First-principles data

crystal & symmetry & theory & remark & result \\
\hline
WV2Ge2Si4 & C2/m & PET-MAD-S 1.6 (machine-learned potential) & - & volume per atom 13 Å³ per atom \\
La2Pt3Hg3 & Amm2 & LDA & doubtful: it includes the strain energy of another functional's geometry & formation energy -0.6 eV/atom \\
CdIn7 & Fm-3m & TPSS & - & formation energy 0.0 eV/atom \\
Co2Mn3 & C2/m & AM05 & not the ground state; doubtful: it includes the strain energy of another functional's geometry & formation energy 0.0 eV/atom \\